DFT results

the reaction Ru(tmm)(CO)3* → Ru(tmm)(CO)2* + CO* on Ru(10-15) precovered with 8.9 CO per nm² (1.69 nm² cell, tmm: trimethylenemethane) was studied in rev-vdW-DF2 (remark: this method missed its lab check on clean surfaces' barriers; the clean surface's value is doubtful), where its transition-state destabilization relative to the clean surface, both energies referenced to the gas (positive = less stable) equals 2.02 eV.
the reaction MoO2Br2* + Zn* → MoO2Br* + ZnBr* on Mo(110) precovered with 14.3 Zn per nm² (1.12 nm² cell) was studied in rev-vdW-DF2 (remark: this method missed its lab check on clean surfaces' barriers; the clean surface's value is doubtful; the top lies below the separated reactants or products), where its transition-state destabilization relative to the clean surface, both energies referenced to the gas (positive = less stable) equals 3.48 eV.